DFT-LDA predicts that trigonal Zr2CN (P-3m1) has an atomic volume of 12 Å^3/atom.